Computed values

- AgCa2F8Zn [P-1]: HSE06 computed min. direct gap 3.37 eV
- C5H10F2N2 [C2/c]: r2SCAN+rVV10 energy spacing of the two uppermost valence bands 0.08 eV
- Ca3GeCl8 [R-3m]: r2SCAN + spin-orbit coupling valence-band spin splitting 0.00 meV, VB spin-splitting coefficient α 0.00 eV Å, conduction-electron spin splitting 0.00 meV, linear spin-splitting coefficient of the conduction band 0.00 eV Å
- Ca2GeTe3 [Immm]: r2SCAN+rVV10 average Bader volume of Ca 14.6 Å^3, average Bader volume of Ge 21.0 Å^3, average Bader volume of Te 43.9 Å^3